DFT results

[WC] Nb2TaP3 [Cc], (010)-oriented surface, 7.0-Å-thick slab: work function φ = 4.01 eV
[LDA+SOC] BiNa [P4/mmm], (101)-oriented surface, 8.5-Å-thick slab: work function φ = 3.64 eV
[DFT (PBEsol)] BiCuOTe [P4/nmm], (100)-oriented surface, 4.0-Å-thick slab: work function φ = 3.78 eV
[revPBE] orthorhombic dimolybdenum carbide, (001)-oriented surface, 10.4-Å-thick slab: work function φ = 3.15 eV; vs measured: Mo2C (phase not stated): work function = 4.74 eV